| Compound | Space group | Method | Result |
|---|---|---|---|
| SrMgGe2O6 | C2/c, monoclinic | r²SCAN | theoretical density 4.68 g/cm³; formation energy with respect to competing phases -19 meV per atom; E_coh per atom 5.29 eV atom⁻¹ |
| CaCoSi | P4/nmm, tetragonal | r2SCAN+rVV10 | largest local moment 0.86 Bohr magnetons; spontaneous magnetization 0.00 T; magnitude of the spin polarization at the Fermi level 0.0 %; energy change from FM to the most stable non-FM ordering -25.9 meV per magnetic atom |